Simulation summary

We ran r2SCAN on In2Te (C2/m) (biaxial ε_∥ = -1.5%, (001) plane) and found that its average DOS within approximately ±0.2 eV of the Fermi level is 0.321 states/eV per atom.
When Au3LiY4 (P4/mmm) ((001) plane strained biaxially by +2.4%, remaining dimensions unchanged) is calculated with LDA, the average DOS within approximately ±0.2 eV of the Fermi level is 0.725 states/eV per atom, the ΔE vs. the undeformed cell is 13.01 meV/atom and the average of the two in-plane principal stresses (tension taken as positive) is 3.841 GPa.